Calculated properties

An ordered substitutional alloy with As occupying 1/16 of the Mo sites in Mo in Im3̄m (neutral Mo15As cell of symmetry Pm-3m, in tension along [100], other stresses relaxed) was studied in DFT (PBEsol) (remark: not checked against measurements; earlier instabilities weren't tested), where its ideal tensile strength (first peak of the true stress) equals 23.8 GPa, its engineering tensile strain at the peak stress equals 12.5 % and its change in the ideal tensile strength from the pure host's equals -20.8 %.

BeTe in F4̄3m (in tension along [110], other stresses relaxed) was studied in HSE06 on r2SCAN geometries (remark: the same calculation in r2SCAN missed its lab check), where its ideal tensile strength (estimated at r2SCAN's peak strain) equals 12.3 GPa.

Ag in Fm3̄m (in tension along [100], other stresses relaxed) was studied in DFT (PBEsol) (remark: the same calculation in r2SCAN missed its lab check; in r2SCAN an instability sets in before the peak), where its ideal tensile strength (first peak of the true stress) equals 16.4 GPa.

Within DFT (PBEsol), Ru in Fm3̄m (in tension along [211], other stresses relaxed) (remark: the same calculation in r2SCAN missed its lab check; in r2SCAN an instability sets in before the peak) is found to have an ideal tensile strength (first peak of the true stress) of 49.1 GPa.

Within DFT (r2SCAN), TiB₂ in P6/mmm (AlB2-type structure, in tension along [10-10], other stresses relaxed) (remark: this method missed its lab check) is found to have an ideal tensile strength (first peak of the true stress) of 54.0 GPa and a ratio of the ideal strength to the Young's modulus of 0.083.

Within DFT (PBEsol), BeSe in F4̄3m (in tension along [111], other stresses relaxed) (remark: the same calculation in r2SCAN missed its lab check) is found to have an ideal tensile strength (first peak of the true stress) of 14.0 GPa.

Within DFT (PBEsol), substitutional Mn at the Σ5(310)[001] symmetric tilt grain boundary in fcc Cu (one Mn atom per 0.20 nm² of boundary, pulled along its normal at 0 K with the lateral lattice held, 40-site bicrystal 3.6 Å across at its narrowest with boundaries 12 Å apart) (remark: not checked against measurements; usually a few % past an instability) is found to have an ideal tensile strength (the highest normal stress) of 20.3 GPa.

Within DFT (r2SCAN), Ti₂AlN in P6₃/mmc (MAX-phase structure, in tension along [10-10], other stresses relaxed) (remark: this method missed its lab check) is found to have an ideal tensile strength (first peak of the true stress) of 25.8 GPa and a ratio of the ideal strength to the Young's modulus of 0.085.